Computed values

DFT-PBE run on WC-type niobium nitride, uniaxial strain ∥ [11-20]: -2% finished: density of states within about 0.2 eV of the Fermi energy = 0.108 states/eV per atom, elastic strain energy = 7.073 meV/atom, longitudinal stress in uniaxial tension (+) or compression (−) = -10.65 GPa
DFT-PBEsol run on tantalum tungsten germanide TaWGe4 in P4/mmm, no. 123 finished: density of states within about 0.2 eV of the Fermi energy = 0.288 states/eV per atom, arithmetic mean of the Voigt and Reuss shear moduli = 139.4 GPa, Young's modulus (Voigt–Reuss–Hill average) = 331.7 GPa, C11 = 292.6 GPa, C12 = 140.2 GPa, C13 = 91.18 GPa
DFT (r2SCAN) run on hexagonal close-packed magnesium, (0001) in-plane biaxial strain of +1.5% finished: density of states within about 0.2 eV of the Fermi energy = 0.394 states/eV per atom, average Fermi velocity = 9.293 10⁵ m/s, isotropically averaged Drude plasma energy = 7.305 eV, basal-plane Drude plasma energy ħω_p = 7.220 eV, Drude ħω_p (c-axis component) = 7.473 eV, direction-averaged ρλ = 10.73 10⁻¹⁶ Ω m²
DFT-PBE run on intermetallic RhAgCu2 in P3m1, no. 156 finished: density of states within about 0.2 eV of the Fermi energy = 0.771 states/eV per atom, average Fermi velocity = 4.178 10⁵ m/s
DFT (r2SCAN) run on intermetallic RhIrAgCu in P3m1, no. 156 finished: density of states within about 0.2 eV of the Fermi energy = 0.873 states/eV per atom, average Fermi velocity = 4.021 10⁵ m/s, arithmetic mean of the Voigt and Reuss shear moduli = 74.85 GPa, Young's modulus (Voigt–Reuss–Hill average) = 199.7 GPa, C11 = 363.2 GPa, C12 = 156.9 GPa
DFT-PBE run on A15 Mo3Ga in Pm-3n, no. 223 finished: density of states within about 0.2 eV of the Fermi energy = 0.448 states/eV per atom
DFT-PBE run on β-brass (CuZn), +2% biaxial strain parallel to (111), zero out-of-plane strain finished: density of states within about 0.2 eV of the Fermi energy = 0.259 states/eV per atom, average Fermi velocity = 13.24 10⁵ m/s, isotropically averaged Drude plasma energy = 9.447 eV, basal-plane Drude plasma energy ħω_p = 9.448 eV, Drude ħω_p (c-axis component) = 9.445 eV, direction-averaged ρλ = 7.455 10⁻¹⁶ Ω m²
DFT-PBEsol run on intermetallic WMo3 in P4/mmm, no. 123 finished: density of states within about 0.2 eV of the Fermi energy = 0.570 states/eV per atom, average Fermi velocity = 6.071 10⁵ m/s, isotropically averaged Drude plasma energy = 8.262 eV, basal-plane Drude plasma energy ħω_p = 8.254 eV, Drude ħω_p (c-axis component) = 8.278 eV, direction-averaged ρλ = 6.443 10⁻¹⁶ Ω m²
PW91 run on aluminum zirconium carbide AlZrC2 in R-3m, no. 166 finished: density of states within about 0.2 eV of the Fermi energy = 0.583 states/eV per atom, average Fermi velocity = 4.348 10⁵ m/s
DFT-PBEsol run on intermetallic TiTaWAl5 in P4/mmm, no. 123 finished: density of states within about 0.2 eV of the Fermi energy = 0.544 states/eV per atom, arithmetic mean of the Voigt and Reuss shear moduli = 63.70 GPa, Young's modulus (Voigt–Reuss–Hill average) = 166.1 GPa, C11 = 190.6 GPa, C12 = 161.4 GPa, C13 = 92.22 GPa
DFT-PBEsol run on intermetallic LiMgPdSn in F-43m, no. 216 finished: density of states within about 0.2 eV of the Fermi energy = 0.268 states/eV per atom, average Fermi velocity = 9.807 10⁵ m/s, arithmetic mean of the Voigt and Reuss shear moduli = 41.67 GPa, Young's modulus (Voigt–Reuss–Hill average) = 107.2 GPa, C11 = 109.0 GPa, C12 = 70.85 GPa
DFT (r2SCAN) run on hcp lutetium finished: density of states within about 0.2 eV of the Fermi energy = 1.639 states/eV per atom, average Fermi velocity = 3.050 10⁵ m/s, isotropically averaged Drude plasma energy = 4.115 eV, basal-plane Drude plasma energy ħω_p = 3.429 eV, Drude ħω_p (c-axis component) = 5.225 eV, direction-averaged ρλ = 10.04 10⁻¹⁶ Ω m²